First-principles data

crystal  symmetry  system  functional  result  observed
Zr₈N₃O₂  C2/m  (110) face, 16.5 Å film  r2SCAN  E_surf 1.90 J/m^2  -
Zr₄PN₂  Cmcm  -  HSE06  N(E) within ~0.4 eV of E_F 0.373 states/eV per atom  -
SrMg₂Rh₂  I4/mmm  neutral Hᵢ, 25-atom cell  r2SCAN  max. displacement of host atoms 0.099 Å  -
HfZrCN  P3m1  neutral V_Zr (next to 3 C and 3 N), 32-atom cell, from the pure elements  r2SCAN  formation energy E_f 6.80 eV  -
IrBiSb  P1̄  -  ωB97X  calculated largest E_g near the Fermi energy 4.590 eV; calculated gap between the highest occupied and lowest unoccupied levels 4.590 eV  -
VMoRu  P4/nmm  -  r2SCAN  calculated bandgap energy 0.00 eV  -
La5YSb6  C2/m  (010) surface, 20.4 Å film  PBEsol  work function φ 3.55 eV  -
Ba3ScHf2O9  P-3m1  neutral Hf vacancy, 30-atom cell  SCAN+rVV10  N(E) within ~0.4 eV of E_F 0.951 states/eV per atom  -
HfSnPtSe6  R3  sheet, 1 layer  rVV10  hole effective mass m_h* harmonically averaged over directions 0.315 m_e  -
La2Au3ZnGa4  P-4m2  Al substituting for Ga (site 1 of 3), 1 in 16  HSE06  N(E) within ~0.4 eV of E_F 0.364 states/eV per atom  -
Cd₂ZnSSe₂  Pm  neutral V_Zn (next to 2 S and 2 Se), 48-atom cell  HSE06  calculated largest E_g near the Fermi energy 1.782 eV; calculated gap between the highest occupied and lowest unoccupied levels 0.000 eV  -
Na₂Ti₆O₁₃  P1̄  Sb_Ti (site 2 of 3), 1 in 12  HSE06  calculated largest E_g near the Fermi energy 4.434 eV; calculated gap between the highest occupied and lowest unoccupied levels 0.000 eV  undoped Na2Ti6O13 (C2/m): band gap = 3.5 eV (powder)